Q: What does HSE06 on r2SCAN geometries give for an O atom (bonded to 4 Zn at 1.91 to 2.01 Å) in amorphous In-Zn-O with In:Zn = 2:1 (sample 8, generated by quenching, no defect introduced) (remark: such values missed their lab check; a learned potential made the glass)?
A: The NQCC C_Q for ¹⁷O is 2.45 MHz.

Task: estimate the r²SCAN result for an O atom (bonded to 2 In and 1 Zn at 1.97 to 2.16 Å) in amorphous In-Ga-Zn-O (In:Ga:Zn = 1:1:2) (sample 8, generated by quenching, no defect introduced) (remark: such values missed their lab check; a learned potential made the glass).
Answer: NQCC C_Q for ¹⁷O 3.78 MHz and electric-field-gradient (EFG) asymmetry η 0.78

Task: estimate the LAK on r2SCAN geometries result for an O atom (bonded to 2 In and 2 Zn; 2.99 Å from the defect) at an O vacancy holding one H (charge -1; as H on metal; the missing O was bonded to 3 In and 1 Zn; nearest metals In at 1.6 Å, In at 2.0 Å, Zn at 2.3 Å, In at 2.7 Å and In at 3.6 Å) in amorphous In-Zn oxide (In:Zn = 1:3) (remark: such values missed their lab check; a learned potential made the glass; it may ionize in a larger cell; metals trap two of the electrons, and in HSE06 such forms are almost never as stable as charge +1).
Answer: NQCC C_Q for ¹⁷O 2.58 MHz

Task: estimate the LAK on r2SCAN geometries result for an O atom (bonded to 1 In and 2 Ga; 2.21 Å from the defect) at interstitial H (charge +1; as a hydroxyl; nearest metals Zn at 2.4 Å, Zn at 2.5 Å, In at 2.6 Å, Ga at 2.6 Å and Ga at 2.8 Å) in amorphous In-Ga-Zn-O (In:Ga:Zn = 4:1:1) (remark: such values missed their lab check; a learned potential made the glass).
Answer: NQCC C_Q for ¹⁷O 5.16 MHz

Task: estimate the LAK on r2SCAN geometries result for an O atom (bonded to 2 In and 1 Ga; to 1 In, 1 Ga and 1 Zn without the defect; 3.27 Å from the defect) at interstitial H (charge -1; as a hydroxyl; nearest metals Ga at 2.3 Å, In at 2.6 Å, In at 2.8 Å, In at 2.8 Å and Ga at 3.0 Å) in amorphous In-Ga-Zn-O (In:Ga:Zn = 3:1:2) (remark: such values missed their lab check; a learned potential made the glass; it may ionize in a larger cell; metals trap two of the electrons, and in HSE06 such forms are almost never as stable as charge +1).
Answer: NQCC C_Q for ¹⁷O 4.89 MHz

Q: What does r²SCAN give for an O atom (bonded to 3 In and 1 Zn; 3.31 Å from the defect) at an O vacancy with one H 3.4 Å away (charge -1; as H on metal; the missing O was bonded to 3 In and 1 Zn; the metals nearest to the vacant site are Zn at 1.6 Å, In at 1.9 Å, In at 1.9 Å, In at 2.8 Å and In at 3.4 Å) in amorphous In-Zn oxide (In:Zn = 1:1) (remark: such values missed their lab check; a learned potential made the glass; it may ionize in a larger cell; metals trap two of the electrons, and in HSE06 such forms are almost never as stable as charge +1; the sign means little, as η is near 1)?
A: The NQCC C_Q for ¹⁷O is 2.18 MHz and the electric-field-gradient (EFG) asymmetry η is 0.98.

Q: What does r²SCAN give for an O atom (bonded to 1 Ga and 2 Zn at 1.79 to 1.96 Å) (the higher in coupling of 2 such) in amorphous Ga-Zn-O with Ga:Zn = 1:2 (sample 6, generated by quenching, no defect introduced) (remark: such values missed their lab check; a learned potential made the glass)?
A: The NQCC C_Q for ¹⁷O is 5.01 MHz and the electric-field-gradient (EFG) asymmetry η is 0.81.

Task: estimate the r²SCAN result for an O atom (bonded to 4 In; 3.04 Å from the defect) at an O vacancy (charge +2; the missing O was bonded to 3 In; nearest metals In at 2.3 Å, In at 2.3 Å, In at 2.6 Å, In at 3.0 Å and In at 3.5 Å) in amorphous-phase In$_{2}$O$_{3}$ (remark: such values missed their lab check; a learned potential made the glass; includes a lasting rearrangement of the glass).
Answer: NQCC C_Q for ¹⁷O 2.22 MHz and electric-field-gradient (EFG) asymmetry η 0.89

Q: What does HSE06 on r2SCAN geometries give for an O atom (bonded to 3 Ga; 2.82 Å from the defect) at interstitial H (charge -1; as a hydroxyl; nearest metals Zn at 2.4 Å, Zn at 2.5 Å, Ga at 2.6 Å, Zn at 2.7 Å and Ga at 2.9 Å) in amorphous Ga-Zn-O with Ga:Zn = 1:1 (remark: such values missed their lab check; a learned potential made the glass; metals trap two of the electrons)?
A: The NQCC C_Q for ¹⁷O is 6.07 MHz.

Task: estimate the r²SCAN result for an O atom (neighbours Ga at 1.82 Å (which has 4 O), Ga at 1.83 Å (4 O), In at 2.55 Å (5 O); 2.4 Å from the defect) at interstitial H (charge -1; as H on metal; nearest metals Ga at 1.8 Å, In at 2.0 Å, In at 2.1 Å, Ga at 3.0 Å and Ga at 3.6 Å) in amorphous In-Ga-O with In:Ga = 1:2 (remark: such values missed their lab check; a learned potential made the glass; usually not the lowest form at this charge).
Answer: NQCC C_Q for ¹⁷O 6.21 MHz and electric-field-gradient (EFG) asymmetry η 0.48

Q: What does LAK on r2SCAN geometries give for an O atom (bonded to 2 In and 1 Zn; 3.30 Å from the defect) at interstitial H (charge -1; as H on metal; nearest metals In at 1.9 Å, In at 2.0 Å, In at 2.8 Å, Zn at 3.0 Å and In at 3.2 Å) in amorphous In-Zn-O with In:Zn = 5:1 (remark: such values missed their lab check; a learned potential made the glass; usually not the lowest form at this charge; includes a lasting rearrangement of the glass)?
A: The NQCC C_Q for ¹⁷O is 5.88 MHz.

Task: estimate the HSE06 on r2SCAN geometries result for an O atom (bonded to 1 Ga and 3 Zn at 1.83 to 2.06 Å) in amorphous In-Ga-Zn-O (In:Ga:Zn = 1:3:6) (sample 7, generated by quenching, no defect introduced) (remark: such values missed their lab check; a learned potential made the glass).
Answer: NQCC C_Q for ¹⁷O 2.94 MHz